[r2SCAN] Na₃Cr₃SnSe₈ (space group R-3m): m_e* (∥ ab) = 0.15 mₑ, electron effective mass along c = 1.3 mₑ
[r2SCAN] Mg₂SnSiN₄ (space group I-42m): m_e* (∥ ab) = 0.24 mₑ, electron effective mass along c = 0.31 mₑ
[r2SCAN+rVV10] ZnS₂O₆F₂ (space group P-3): m_e* (∥ ab) = 0.62 mₑ, electron effective mass along c = 0.68 mₑ
[r2SCAN] NaVTcS3 (space group P-1): electron mass 13° off the c-axis = 0.48 mₑ, electron mass in a direction 10° away from the perpendicular to the b–c plane = 4.0 mₑ, electron effective mass at 9° from the normal to the ac plane = 4.5 mₑ
[r2SCAN] RbAsIF₃ (space group P-1): electron effective mass m_e* at 15° to [11−1] = 1.1 mₑ, electron effective mass m_e* at 20° to [1−10] = 2.6 mₑ, electron effective mass m_e* at 19° to [101] = 2.7 mₑ
[r2SCAN+rVV10] K4Y3NpSe8 (space group R-3m): m_e* (∥ ab) = 0.54 mₑ, electron effective mass along c = 0.78 mₑ
[r2SCAN] KH₂PO₄ (space group Fdd2): electron effective mass along a = 0.51 mₑ, b-axis electron effective mass = 0.51 mₑ, electron effective mass along c = 0.56 mₑ
[r2SCAN+U] HfVO₄ (space group C2/m): b-axis electron effective mass = 4.8 mₑ, electron effective mass along c = 7.2 mₑ, conduction-band effective mass along the bc-plane normal = 24 mₑ
[r2SCAN] CaSeO4 (space group Cmce): electron effective mass along c = 0.53 mₑ, electron effective mass along a = 0.58 mₑ, b-axis electron effective mass = 0.67 mₑ
[r2SCAN+rVV10] C₄H₆N₃NaO₆ (space group P2₁/c): effective mass of electrons at an angle of 2° to the crystallographic a axis = 2.8 mₑ, m_e* at 2° from the ab-plane normal = 31 mₑ, b-axis electron effective mass = 32 mₑ
[r2SCAN+rVV10] Na₃Dy₂SbTe₆ (space group C2/m): m_e* at 9° from the ab-plane normal = 0.78 mₑ, effective mass of electrons at an angle of 9° to the crystallographic a axis = 1.0 mₑ, b-axis electron effective mass = 1.6 mₑ
[r2SCAN+rVV10] C₁₈H₃₂N₈O₂ (space group P-1): electron effective mass along a = 11 mₑ